Crystal & Symmetry & System & Method & Remark & Bi impurity formation energy, referenced to bulk Bi and bulk Ti [eV] \\
\hline
Ti$_{2}$N (dititanium nitride) & P4$_{2}$/mnm & bismuth incorporated on the titanium sublattice (BiTi) & DFT-r2SCAN & not checked against measurements & 5.66 \\